{"formula": "Ba3SrCu4O6", "sg": "P1", "xc": "optB88-vdW", "remark": "doubtful: it includes the strain energy of another functional's geometry", "ΔE_mix vs. C2/m Ba₂Cu₂O₃ and C2/m Sr₂Cu₂O₃ [meV per atom]": 4.132}
{"formula": "AgCu2Sn4", "case": "(10-11) film, about 7 Å thick (on the ordered crystal's own axes), with Al for the outermost Sn", "xc": "hybrid DFT (HSE06)", "work function φ [eV]": 4.14}